Compound & System & Theory & Remark & Result \\
\hline
Bi$_{0.5}$Pb$_{0.5}$O$_x$ glass & - & r2SCAN+rVV10 & a learned potential made the glass; the cells have voids & Cahill–Pohl κ$_{min}$ at 300 K 0.33 W/(m K); high-temperature limit of the Cahill-Pohl minimum thermal conductivity 0.33 W/(m K); longitudinal sound velocity 2.15 km/s; shear wave speed 1.17 km/s \\
HfSiZrO$_x$ glass (Hf:Si:Zr = 81:10:9) & - & r2SCAN+rVV10 & a learned potential made the glass & specific heat capacity in the harmonic approximation at 100 K 0.122 J/g·K; specific heat capacity in the harmonic approximation at 150 K 0.183 J/g·K; specific heat capacity in the harmonic approximation at 200 K 0.231 J/g·K; specific heat capacity in the harmonic approximation at 250 K 0.268 J/g·K; specific heat capacity in the harmonic approximation at 300 K 0.295 J/g·K; specific heat capacity in the harmonic approximation at 400 K 0.331 J/g·K \\
Ti$_{0.74}$Ba$_{0.26}$O$_x$ glass & - & r2SCAN+rVV10 & a learned potential made the glass & specific heat capacity in the harmonic approximation at 500 K 0.614 J/g·K; specific heat capacity in the harmonic approximation at 600 K 0.635 J/g·K \\
CaO-Al$_2$O$_3$-SiO$_2$-MgO glass (molar ratio 38.3:18.5:36.8:6.5) & - & r2SCAN+rVV10 & a learned potential made the glass; this method failed its lab check; its conductivities tend to be low & thermal conductivity at 600 K from Allen-Feldman theory 1.11 W/(m K) \\
amorphous Si12Te49Se39 & - & r2SCAN+rVV10 & a learned potential made the glass & specific heat capacity in the harmonic approximation at 500 K 0.252 J/g·K; specific heat capacity in the harmonic approximation at 600 K 0.254 J/g·K \\
Si$_{0.75}$K$_{0.25}$O$_x$ glass & - & r2SCAN+rVV10 & a learned potential made the glass; the cells have voids & specific heat capacity in the harmonic approximation at 500 K 0.928 J/g·K; specific heat capacity in the harmonic approximation at 600 K 0.983 J/g·K \\
silicon-nitrogen-oxygen glass (40 at.% Si, 40 at.% N and 20 at.% O) & platinum dopant on a silicon site (Pt$_{\mathrm{Si}}$), E$_F$ = E$_{VBM}$, μ_Pt = E(fcc Pt), μ_Si = E(elemental Si), energies per atom, average over sites & DFT (r2SCAN) & the same calculation in HSE06 failed its lab check in oxides; a learned potential made the glass & defect formation enthalpy in charge state +1 7.42 eV; defect formation enthalpy in charge state 0 7.50 eV; defect formation enthalpy in charge state -1 8.63 eV; defect formation enthalpy in charge state -2 10.63 eV \\
hafnium-silicon-nitrogen-oxygen glass (18.2 at.% Hf, 18.2 at.% Si, 18.2 at.% N and 45.5 at.% O) & silver dopant on a silicon site (Ag$_{\mathrm{Si}}$), E$_F$ = E$_{VBM}$, μ_Ag = E(fcc Ag), μ_Si = E(elemental Si), energies per atom, average over sites & DFT (r2SCAN) & the same calculation in HSE06 failed its lab check in oxides; a learned potential made the glass & defect formation enthalpy in charge state 0 7.79 eV; defect formation enthalpy in charge state -1 8.59 eV; defect formation enthalpy in charge state -2 10.01 eV; defect formation enthalpy in charge state -3 11.58 eV \\
amorphous Al51Hf49 oxide & - & r2SCAN+rVV10 & a learned potential made the glass & high-frequency dielectric constant 3.64; static dielectric constant ε$_0$ 13.7 \\
Co$_{0.74}$Si$_{0.16}$Ta$_{0.1}$ glass & - & DFT (r2SCAN) & a learned potential made the glass; some cells are partly ordered; this method failed its lab check & phononic thermal conductivity k$_{ph}$ at 300 K 0.71 W/(m K) \\
tin-oxygen glass (33.3 at.% Sn and 66.7 at.% O) & silicon dopant on a tin site (Si$_{\mathrm{Sn}}$), mean over sites, Fermi level at the valence band's top, against Si and grey Sn & DFT (r2SCAN) & the same calculation in HSE06 failed its lab check; a learned potential made the glass; only 1 of 6 sites gave a value & defect formation enthalpy in charge state -1 -0.20 eV \\
amorphous C46H32Si12B10 at 2.359 g/cm³ & - & r2SCAN+rVV10 & a learned potential made the glass & specific heat capacity in the harmonic approximation at 100 K 0.169 J/g·K; specific heat capacity in the harmonic approximation at 150 K 0.343 J/g·K; specific heat capacity in the harmonic approximation at 200 K 0.529 J/g·K; specific heat capacity in the harmonic approximation at 250 K 0.714 J/g·K; specific heat capacity in the harmonic approximation at 300 K 0.891 J/g·K; specific heat capacity in the harmonic approximation at 400 K 1.19 J/g·K \\
silicon-oxygen glass (33.3 at.% Si and 66.7 at.% O) & interstitial platinum (Pt$_{\mathrm{i}}$), mean value for the sites sampled & hybrid DFT (HSE06) & this method failed its lab check; a learned potential made the glass; HSE06 spreads holes too much in silica & U_eff (q = +1) 1.75 eV; U_eff (q = 0) 3.00 eV \\
Mo$_{0.52}$Ta$_{0.26}$Si$_{0.22}$ glass & - & DFT (r2SCAN) & a learned potential made the glass & mass density (ρ) 10.7 g/cm^3 \\
hafnium zirconium lanthanum aluminum oxynitride glass (Hf$_{0.39}$Zr$_{0.27}$La$_{0.26}$Al$_{0.08}$O$_{0.877}$N$_{0.635}$) & - & r2SCAN+rVV10 & a learned potential made the glass; this method failed its lab check; its conductivities tend to be low & thermal conductivity at 600 K from Allen-Feldman theory 0.862 W/(m K) \\
Te$_{0.5}$Ge$_{0.35}$Se$_{0.15}$ glass & - & r2SCAN+rVV10 & a learned potential made the glass & specific heat capacity in the harmonic approximation at 500 K 0.243 J/g·K; specific heat capacity in the harmonic approximation at 600 K 0.244 J/g·K \\